First-principles data

two-layer TaFeSe₃ slab | r2SCAN+rVV10 | interfacial normal stiffness: 55.6 GPa/nm | shear-mode force constant per unit area: 20.1 GPa/nm | interlayer distance between facing atomic planes: 2.169 Å
Co(0001)/NaTaO₃(120) (orthorhombic perovskite type) interface | r2SCAN+rVV10 | interface spacing: 1.44 Å
Pd on Ge(001) | r²SCAN | specific interface energy γi: -2.53 J/m^2
LaH₂ on InAlAs₂(110) | r²SCAN | specific interface energy γi: -0.60 J/m^2
CuPd(110)/LiTaO₃(101̄0) (lithium niobate type) interface | r2SCAN+rVV10 (remark: this method failed a lab check: a work of adhesion's change between two substrates) | reversible work per unit area to separate the interface into two free surfaces: 1.17 J/m^2 | min(W_sep, 2γ_metal): 1.17 J/m^2 | angle of contact: 114 °
Cr3Si on AlGaSb2(110) | r²SCAN | specific interface energy γi: 1.87 J/m^2
amorphous Al₂O₃ with a Fe₃W metal gate | r²SCAN (remark: a learned potential made the glass; this method failed a lab check: effective work function on HfO₂) | effective work function: 4.338 eV
Pm-3m TmTl(100) on Pnnm In4Se3(100) | r2SCAN+rVV10 (remark: this method failed a lab check: work of separation) | work per unit area to separate the interface into two free surfaces: 2.83 J/m^2